Formula  Space group  System  Functional  Remark  Result
Ta(NtBu)(NEt2)3 adsorbed on 4H-SiC(0001), with one OH on each top Si atom  -  molecular adsorption, coverage 0.56 nm⁻²  RPBE-D3//r2SCAN+rVV10  not checked against measurements; an idealized termination  electronic adsorption energy ΔE$_{ads}$, exothermic negative -0.94 eV
beta-Si$_3$N$_4$  P6$_3$/m  H$_{N}$, 2c Wyckoff site, 3 Si neighbors, mean distance 1.73 Å  DD-RSH-CAM  the carriers may be the host's own; a charge may not be stable  (2−/3−) level relative to the valence band maximum 6.52 eV; (2−/3−) level's depth below the conduction band minimum 0.36 eV
cyclo[CCHCHCHCHCH] adsorbed on Rh(111)  -  -  r2SCAN+rVV10//rev-vdW-DF2  the same calculation in rev-vdW-DF2 missed its lab check; the slab's lower magnetic state isn't used  formation energy with CH$_4$(g) and H$_2$(g) as reference states 5.66 eV
bare TiN(100)  -  Cl atom (bonded to Ti of the surface) of the adsorbed product of the step SiMe3Cl → SiMe3* + Cl*, coverage 0.86 per nm²  RPBE ΔSCF on r2SCAN+rVV10 geometries  not checked against measurements; the product may have lower forms  core-level Cl 2p3/2 binding-energy shift (relative to Cl bonded to Si in gaseous SiMe3Cl, after adding the adsorbate-free surface's work function) -4.42 eV
one HF molecule on free-standing monolayer h-BN with a triangular nine-atom hole (six B and three N) whose 9 rim atoms each carry one H  -  at the transition state for permeation  HSE06-D3(BJ) on r2SCAN+rVV10 geometries  a lower path may be missing  computed band gap at Γ for a periodic sheet of 96 atoms 5.19 eV
elementary step SiFCH$_3$* → CH$_3$* + SiF* on Si-terminated PtSi(011) (b < a < c setting)  -  -  optB88-vdW//rev-vdW-DF2  not checked against measurements  surface reaction energy ΔE, each adsorbate in its own cell -0.48 eV
gaseous Ni(NH2)2  -  name: diamidonickel  ωB97X-D3(BJ)  -  Hirshfeld charge on Ni 0.41 e; Hirshfeld partial charge of each amido group -0.20 e; Hirshfeld spin density on Ni 1.60; Hirshfeld spin population per amido ligand 0.20
Cl transfer to the surface (SiH$_2$Cl$_2$* → SiH$_2$Cl* + Cl*) on the Si-terminated NbSi$_2$(10$\bar{1}$2) slab with a preadsorbed I layer of 5.2 atoms nm⁻²  -  slab area 1.53 × 10⁻¹⁴ cm² per cell  optB88-vdW//rev-vdW-DF2  not checked against measurements; the surface itself rearranges  surface reaction energy ΔE, each adsorbate in its own cell -0.59 eV
gas-phase reaction WO2Cl2 → WO2Cl + Cl  -  -  ωB97M(2)//PBE0-D3(BJ)  -  bond dissociation enthalpy at 298 K 447.8 kJ mol⁻¹
bare Ag(111) following chlorine adsorption, 4.6 × 10¹⁴ cm⁻² Cl added  -  removal of one surface atom as Ag(g), periodic surface cell, 0.86 nm² in area  r2SCAN+rVV10  not checked against measurements; an upper bound  removal energy at the easiest site found, with any ligands taken from the surface 3.52 eV
subsurface interstitial H under the Cu(111) surface  -  2.0 H atoms/nm², most stable site up to 2.15 Å deep  RPBE on rescaled rev-vdW-DF2 geometries  the same calculation in rev-vdW-DF2 missed its lab check on pure metals  absorption energy of H relative to ½ H$_2$(g) (negative = exothermic) 0.60 eV; energy relative to adsorbed H 0.67 eV
Nb$_5$Se$_4$  I4/m  crystal structure from r2SCAN  r2SCAN + SOC + Boltzmann transport with a constant mean free path  the same calculation in r2SCAN missed its lab check  weak-field ordinary Hall coefficient at 295 K with the magnetic field along the a axis -1.10 ×10⁻¹⁰ m³/C; normal Hall coefficient at 295 K in a weak magnetic field parallel to c (negative for n-type conduction) -6.59 ×10⁻¹⁰ m³/C; orientation-averaged normal Hall coefficient at 295 K (low field, negative for n-type conduction) -2.93 ×10⁻¹⁰ m³/C
La$_3$Nb$_2$N$_6$  I4/mmm  crystal structure from r2SCAN  LAK + Boltzmann transport with a constant mean free path  the same calculation in r2SCAN missed its lab check; so anisotropic that a polycrystal's value can lie far from the mean; numerically unsure, as it hardly conducts in one direction  n$_H$(295 K) from the magnitude of the mean Hall coefficient 0.390 ×10²² cm⁻³
TiSi$_2$  Fddd  free-standing 1.24 nm thick (111) film, cell axes a, b, c in order of increasing length, atomic layers: 20, termination: Si on both faces, unrelaxed outermost Si–Si interlayer spacing: 0.28 Å, temperature: 300 K, transport direction: [1$\bar{1}$0]  PBEsol on rescaled r2SCAN geometries  not checked against measurements; partly reconstructed from the ideal cut  Sharvin conductance per unit width 7.27 G₀/nm; specific ballistic conductance G$_b$/A 0.456 ×10¹⁵ S/m²; Sharvin conductance per unit area relative to the bulk value 0.731; conductivity normalised by its bulk value at the same constant τ 0.382
La_W in free-standing monolayer 2H-WS$_2$  -  -  rev-vdW-DF2  such values missed their lab check  (+/0) level relative to the valence band maximum -0.10 eV; (+/0) level's depth below the conduction band minimum 1.97 eV; vacuum-aligned ε(+1/0) -6.03 eV; (0/−) level relative to the valence band maximum 0.72 eV; (0/−) level's depth below the conduction band minimum 1.14 eV; vacuum-aligned ε(0/-1) -5.21 eV
a-HfO$_2$ (6.7 OH/nm²)  -  reaction Hf(NMe2)4 → HfC8H24N4(H)* (in which the surface's O-H bond parts, with what it took from the surface in brackets; Hf(NMe2)4 = tetrakis(dimethylamido)hafnium) at a full inhibitor layer of trimethoxy(phenyl)silane (bound by SiPh(OMe)3 + H* → SiC8H11O2* + CH4O; 2.5 per nm²), 1.19 nm² of surface per supercell  rev-vdW-DF2//r2SCAN+rVV10  not checked against measurements; a product has no bond to the surface, and might desorb; a surface atom is drawn up, over an unknown barrier; one patch of a glass that a learned potential made  energy of the adsorbed products relative to the separated reactants 0.82 eV
bare Ir(111)  -  Si atom (in SiH; bonded to H, and to 3 Ir of the surface) of reacted SiH2I2 (split into SiH (on Ir), H (on Ir) and 2 × I (on Ir)), coverage 0.98 per nm²  PBEsol ΔSCF on r2SCAN+rVV10 geometries  its lab check passed, but had no case like this; other products may be lower  silicon 2p3/2 electron binding energy below the Fermi level after calibration against a single experimental peak 99.70 eV
θ-Al$_2$O$_3$  -  V$_{Al}$, charge -1, spin 1, on the Al site with 4 O at a mean 1.77 Å, about C2h symmetry, nucleus: Al with 6 O at 1.89 to 1.96 Å, part of the defect, 3.61 Å from the atom with the most spin  r2SCAN on HSE06 geometries  the isotropic part lacks core polarization  ²⁷Al Fermi contact coupling A$_{iso}$ -1.35 MHz; ²⁷Al dipolar hyperfine coupling b (A$_∥$ = a$_{iso}$ + 2b) 0.39 MHz
bare Mo(110) slab  -  C atom (bonded to 3 H and S) of intact adsorbed MeSO3H, adsorption density 0.89 nm⁻²  RPBE ΔSCF on r2SCAN+rVV10 geometries  its lab check passed, but had no case like this; at best metastable, as a reacted form is lower; the hole is probably overscreened in this small cell; a charge-transfer final state, so the main line may lie higher  carbon 1s electron binding energy below the Fermi level after calibration against a single experimental peak 287.09 eV
monoclinic ZrO2  P21/c  As on O's site, charge +2, spin 1/2, on the O site with 3 Zr at a mean 2.09 Å, about C1 symmetry, nucleus: Zr with 6 O at 2.05 to 2.21 Å and 1 As at 2.58 Å, 2.58 Å from the atom with the most spin  HSE06  this charge is never the stable one; the sign means little, as η is near 1  quadrupole interaction constant eQV_zz/h for zirconium-91 40.4 MHz; electric field gradient asymmetry parameter 0.97
4H-SiC (P63mc) with As on 1.56% of the C sites (7.6×10²⁰ cm⁻³)  -  periodic array of neutral dopants, site beside 4 Si (hexagonal), at the undoped r2SCAN lattice, site symmetry 3m, no spin-orbit coupling  HSE06 on r2SCAN geometries  this method missed its lab check; another form is close in energy, and other methods may prefer it  optical effective mass along the c axis (undoped host, rigid bands, same electron concentration) 0.559 mₑ; optical effective mass perpendicular to the c axis (undoped host, rigid bands, same electron concentration) 0.364 mₑ
missing O atom near the interface of amorphous Al$_2$O$_3$ with amorphous SiO$_2$  -  layer: amorphous Al$_2$O$_3$, distance from interface 1: 1.2 Å, bonded atoms: 3 Al  HSE06  one site in one model  total spin magnetisation in charge state +2 0.00 μB; shortest distance between Al atoms on opposite sides of the vacancy, charge state +2 3.38 Å
EtSH adsorbed on Ge(100)-(2×1), with one OH and one H on each dimer, and every OH on the same side of the row  -  coverage 0.78 per nm², intact  r2SCAN+rVV10  -  energy cost of deforming the surface to its adsorbed geometry 0.06 eV; molecular deformation energy on adsorption 0.00 eV; interaction energy of the deformed adsorbate and surface -0.67 eV; adsorption energy contribution from nonlocal vdW correlation -0.23 eV
a free-standing (010) film of 12 cation layers cut from monoclinic (P21/c) Hf0.5Zr0.5O2  -  Hf and Zr in alternate planes, bare  r2SCAN+rVV10  not checked against measurements  average M–O_2c bond length at the lower-vacuum-level surface 1.98 Å; mean net Bader charge of O with 2 nearest-neighbor cations at the face with the lower E$_{vac}$ -1.24 e; average M–O_4c bond length at the lower-vacuum-level surface 2.23 Å; mean net Bader charge of O with 4 nearest-neighbor cations at the face with the lower E$_{vac}$ -1.37 e
InGaZnO$_4$  P2/m  F$_{i}$-H$_{i}$ complex, cation-ordered structure, total magnetic moment 2 μB for q = +2 and 1 μB for q = +1  DD-r2SCAN  the same atoms are lower as another defect; from an extrapolated curve; such values missed their lab check  Franck–Condon shift d$_{FC}$ in charge state +2, from the geometry of charge state +1 1.19 eV; Huang–Rhys factor on the q = +2 potential energy surface, starting from the q = +1 structure 35
PdAl2  Fm-3m  -  r2SCAN + Boltzmann transport with electron-phonon scattering  this method missed its lab check  intrinsic (phonon-limited) resistivity ρ at 295 K 6.28 μΩ·cm; EMFP at 295 K (ρλ product / phonon-limited resistivity) 12.5 nm
TaN  P$\bar{6}$m2  free-standing 0.92 nm diameter [2-1-10] nanowire, 18 atoms per unit cell, composition Ta$_9$N$_9$  r2SCAN  -  N$_{broken}$/N$_{bulk}$ for bonds no longer than 2.67 Å in the ideal cut 24 %; share of atoms with fewer nearest neighbours than in the bulk (ideal cut) 61 %
two CsCl-type NiAl(110) electrodes joined by 27.6 O atoms per nm²  -  sequence from the lowest layer up, close-packed atomic rows parallel to each other  r2SCAN  an idealized interface; a lower structure may exist  oxygen net Bader charge per unit area -48.2 e/nm²
hydroxylated (0001) surface of wurtzite ZnO with 5.6 bridging OH groups per nm²  -  Si atom (in C3H9Si; bonded to 3 C, and to O of the surface) of reacted SiMe3Cl (split into C3H9Si (on O) and Cl (on Zn)), adsorption density 0.92 nm⁻²  HSE06 ΔSCF on r2SCAN+rVV10 geometries  not checked against measurements; the slab has an unscreened polarization field; other products may be lower  ΔE$_B$(Si 2p3/2) relative to Si bound to one Cl and 3 C in gaseous (CH3)3SiCl -3.42 eV
α-cristobalite SiO2(101) with 4.9 single silanols per nm²  -  C atom (in C8H21HfN2O2; bonded to 2 H, N and C; one of 2 alike) of the adsorbed product of the step O-Hf(NEtMe)3* + glycol → O-Hf(NEtMe)2(OCH2CH2OH)* + HNEtMe (earlier: Hf(NEtMe)4 binds at O-H and loses NEtMe as HNEtMe), coverage 0.61 per nm²  HSE06 ΔSCF on r2SCAN+rVV10 geometries  not checked against measurements; the product may have lower forms  C 1s binding energy shift relative to C bonded to 2 H, N and C in gas-phase Hf(NEtMe)4 -0.01 eV
wz-GaN:Ca,Zr with 8.33% Ca and 8.33% Zr as percentages of all cation sites  -  (0001) film, equibiaxial strain +2%, one SQS realization, cell contents Ga$_{40}$Ca$_4$Zr$_4$N$_{48}$  LDA  not checked against measurements  ε$_{11}$^S (static, ⊥ c) 11.45; static relative permittivity ε$_r$ along c at constant strain 13.62
aqueous conversion of [Zr(OH)$_4$(H$_2$O)$_2$] and H$_2$O$_2$ into [Zr(O$_2$)(OH)$_2$(H$_2$O)$_2$] with elimination of 2 H$_2$O  -  ligand, in any protonation state: peroxide  DLPNO-CCSD(T)/CBS//B3LYP-D4 plus ωB97M-V/SMD solvation with no outer waters  not checked against measurements, and ωB97M-V/SMD's mean absolute error on binding constants is 8.1 log units  base-10 logarithm of the equilibrium constant at 25 °C 5.3